First-principles data

According to r²SCAN, Y diffusion via vacancies in HfB₂ (space group P6/mmm) (replacing hafnium, with a hafnium-site vacancy as its partner) has a net Bader charge of the Y atom in the transition state of 1.57 e, a local magnetic moment on Y in the transition state of 0 Bohr magnetons, a relaxation volume at the saddle point of 9.2 Å3, a d_min(Y-B) at the TS of 2.53 Å and a d_min(Y-Hf) at the TS of 3.10 Å.
According to r2SCAN on r2SCAN+rVV10 geometries, a surface Y atom (bonded to 5 O, and to C of the adsorbate; 0.9 Å below the adsorbate-free surface's top heavy atom) beside reacted SiMe3Cl (split into C3H9Si (on O and Y) and Cl (on Y)) on C-type (bixbyite) Y₂O₃(111) without adsorbates (0.52 nm⁻² coverage) (remark: other products may be lower) has an Y Bader charge (ground state) of 2.17 e and an Y Bader charge (core-hole state, incl. hole charge) of 2.48 e.
At the r²SCAN level, an Y atom occupying a Si lattice site in Pd₂Si (space group P6̄2m) (most stable of the symmetry-inequivalent sites) shows an Y Bader charge of 1.73 e, a local magnetic moment on Y of 0 Bohr magnetons, a defect relaxation volume of 18.2 Å3, a minimum Y-Pd distance of 2.71 Å and a minimum Y-Si distance of 3.22 Å.